{"compound": "Pca2₁ ZrO₂ with 3.12% Sr on cation sites, compensated by vacancies on 1.56% of O sites", "system": "(111) film at -1% biaxial strain, one quasi-random Zr31SrO63 cell, single domain, axis 1 the long one and 3 along the polarization as counted from fluorite", "method": "r2SCAN meta-GGA", "remark": "not checked against measurements", "e33 [C/m2]": -1.61, "e31 [C/m2]": -1.52, "e32 [C/m2]": -2.01, "e15 [C/m2]": -0.24, "e24 [C/m2]": 0.67}
{"compound": "wurtzite GaN co-doped with Ca (8.33% of cation sites) and Sn (8.33% of cation sites)", "system": "stress-free, one quasi-random Ga40Ca4Sn4N48 cell, single domain", "method": "r2SCAN meta-GGA", "remark": "not checked against measurements", "e33 [C/m2]": 0.96, "e31 [C/m2]": -0.44, "e15 [C/m2]": -0.33, "effective e31 of a clamped film [C/m2]": -0.74}
{"compound": "HfO₂:(Sc,Nb) in the polar Pca2₁ phase, on 12.5% and 12.5% of cation sites respectively", "system": "stress-free, one quasi-random Hf24Sc4Nb4O64 cell, single domain, axis 1 the long one and 3 along the polarization as counted from fluorite", "method": "DFT (PBEsol)", "remark": "not checked against measurements", "e33 [C/m2]": -1.36, "e31 [C/m2]": -1.97, "e32 [C/m2]": -1.62, "e15 [C/m2]": -0.34, "e24 [C/m2]": 0.73}
{"compound": "wurtzite AlN with Gd on 8.33% of the cation sites", "system": "(0001) film at 0% biaxial strain, one quasi-random Al44Gd4N48 cell, single domain", "method": "r2SCAN+rVV10", "remark": "not checked against measurements", "e33 [C/m2]": 1.61, "e31 [C/m2]": -0.64, "e15 [C/m2]": -0.35, "effective e31 of a clamped film [C/m2]": -1.19}
{"compound": "wurtzite Al₀.₇₅Sc₀.₂₅N co-doped with Mg (8.33% of cation sites) and Hf (8.33% of cation sites)", "system": "stress-free, one quasi-random Al28Sc12Hf4Mg4N48 cell, single domain", "method": "r2SCAN+rVV10", "remark": "not checked against measurements", "e33 [C/m2]": 2.73, "e31 [C/m2]": -0.76, "e15 [C/m2]": -0.25, "effective e31 of a clamped film [C/m2]": -2.68}
{"compound": "wurtzite Ga₀.₇₅Sc₀.₂₅N alloyed with Lu at 16.7% of the cation sites", "system": "stress-free, one quasi-random Ga28Sc12Lu8N48 cell, single domain", "method": "DFT-LDA", "remark": "not checked against measurements", "e33 [C/m2]": 2.45, "e31 [C/m2]": -0.62, "e15 [C/m2]": -0.26, "effective e31 of a clamped film [C/m2]": -2.37}
{"compound": "wurtzite GaN alloyed with In at 33.3% of the cation sites", "system": "(0001) film at -2% biaxial strain, one quasi-random Ga32In16N48 cell, single domain", "method": "r2SCAN meta-GGA", "remark": "not checked against measurements", "e33 [C/m2]": 0.66, "e31 [C/m2]": -0.67, "e15 [C/m2]": -0.45, "effective e31 of a clamped film [C/m2]": -0.86}
{"compound": "wurtzite ZnO with Li on 8.33% of the cation sites and B on 8.33% of the cation sites", "system": "stress-free, one quasi-random Zn40Li4B4O48 cell, single domain", "method": "DFT-LDA", "remark": "not checked against measurements", "e33 [C/m2]": 1.45, "e31 [C/m2]": -0.42, "e15 [C/m2]": -0.44, "effective e31 of a clamped film [C/m2]": -1.08}
{"compound": "polar o-phase (Pca21) ZrO₂ containing uncompensated O vacancies at a site concentration of 1.56%", "system": "(001) film at +2% biaxial strain, Zr32O63 cell, single domain, axis 1 the long one and 3 along the polarization as counted from fluorite", "method": "r2SCAN+rVV10", "remark": "not checked against measurements", "e33 [C/m2]": -2.46, "e31 [C/m2]": -2.82, "e32 [C/m2]": -2.17, "e15 [C/m2]": -0.51, "e24 [C/m2]": 0.57}
{"compound": "wurtzite ZnO with Na on 4.17% of the cation sites and B on 4.17% of the cation sites", "system": "stress-free, one quasi-random Zn44Na2B2O48 cell, single domain", "method": "DFT-LDA", "remark": "not checked against measurements", "e33 [C/m2]": 1.24, "e31 [C/m2]": -0.63, "e15 [C/m2]": -0.52, "effective e31 of a clamped film [C/m2]": -1.25}
{"compound": "Pca2₁ HfO₂ with Ce on 12.5% of the cation sites, clustered on neighbouring sites", "system": "stress-free, Hf28Ce4O64 cell, single domain, axis 1 the long one and 3 along the polarization as counted from fluorite", "method": "r2SCAN meta-GGA", "remark": "not checked against measurements", "e33 [C/m2]": -1.42, "e31 [C/m2]": -1.80, "e32 [C/m2]": -1.45, "e15 [C/m2]": -0.24, "e24 [C/m2]": 0.60}
{"compound": "germanium-doped wurtzite GaN (6.25% of the cation sites) with 2.08% compensating cation vacancies", "system": "stress-free, one quasi-random Ga44Ge3N48 cell, single domain", "method": "r2SCAN meta-GGA", "remark": "not checked against measurements", "e33 [C/m2]": 0.74, "e31 [C/m2]": -0.39, "e15 [C/m2]": -0.28, "effective e31 of a clamped film [C/m2]": -0.57}
{"compound": "wurtzite AlN co-doped with Zn (25% of cation sites) and Si (25% of cation sites)", "system": "stress-free, one quasi-random Al24Zn12Si12N48 cell, single domain", "method": "r2SCAN+rVV10", "remark": "not checked against measurements", "e33 [C/m2]": 1.09, "e31 [C/m2]": -0.47, "e15 [C/m2]": -0.30, "effective e31 of a clamped film [C/m2]": -0.76}
{"compound": "polar orthorhombic (Pca21) Hf0.5Zr0.5O2 with Mg on 3.12% of the cation sites and compensating vacancies on 1.56% of the O sites", "system": "(111) film at -2% biaxial strain, one quasi-random Zr16Hf15MgO63 cell, single domain, axis 1 the long one and 3 along the polarization as counted from fluorite", "method": "r2SCAN+rVV10", "remark": "not checked against measurements", "e33 [C/m2]": -1.80, "e31 [C/m2]": -1.08, "e32 [C/m2]": -1.68, "e15 [C/m2]": -0.16, "e24 [C/m2]": 0.71}
{"compound": "wurtzite Al₀.₇₅Sc₀.₂₅N alloyed with La at 16.7% of the cation sites", "system": "stress-free, one quasi-random Al28Sc12La8N48 cell, single domain", "method": "r2SCAN+rVV10", "remark": "not checked against measurements", "e33 [C/m2]": 1.99, "e31 [C/m2]": -0.68, "e15 [C/m2]": -0.56, "effective e31 of a clamped film [C/m2]": -1.74}
{"compound": "polar orthorhombic ZrO₂ (space group 29) with a cation-site Ce fraction of 3.12%", "system": "stress-free, one quasi-random Zr31CeO64 cell, single domain, axis 1 the long one and 3 along the polarization as counted from fluorite", "method": "HSE06 hybrid DFT", "remark": "not checked against measurements", "e33 [C/m2]": -1.45, "e31 [C/m2]": -2.01, "e32 [C/m2]": -1.82, "e15 [C/m2]": -0.31, "e24 [C/m2]": 0.65}